When Bi substituting for Sn in Ca6SnO8 (space group Fm-3m) (1 in 4) is calculated with SCAN+rVV10 (remark: doubtful: it includes the strain energy of another functional's geometry), the energy of substitution is 3.3 eV.
When Ba3MgAg2 (space group P4/mmm) is calculated with HSE, the N(E) within ~0.4 eV of EF is 0.791 states/eV per atom.
We ran r2SCAN+SOC on germanium on the silicon site in tetragonal triuranium silicide (Ge doping level: 25%) and found that its N(E) within ~0.4 eV of EF is 2.012 states/eV per atom.
When Au substituting for Ni in BaNiO2 (space group Cmcm) (1 in 8) is calculated with r²SCAN, the energy of substitution is 3.0 eV.
We ran GGA-PBEsol on KAlS2 (space group C2/c, #15) and found that its Debye characteristic temperature from elastic data is 243.2 K.
When nickel on the manganese site in orthorhombic perovskite potassium manganese fluoride (space group Pnma, #62) (1 in every 8 substituted) is calculated with GGA-PBEsol (remark: not the ground state), the energy of substitution is 1.8 eV.
We ran r²SCAN on a neutral O vacancy in BaSrMgTaO6 (space group F-43m) (40-atom cell) and found that its mean outward relaxation of the nearest neighbours around the defect is 0.139 Å and its maximum host-atom displacement Δr_max is 0.252 Å.
When LiNbO3-type MgTiO3 (space group R3c) is calculated with r²SCAN, the formation enthalpy is -3.2 eV atom⁻¹. Measurements on MgTiO3 (trigonal, R-3) find a formation enthalpy of -1572.6 kJ/mol (298 K).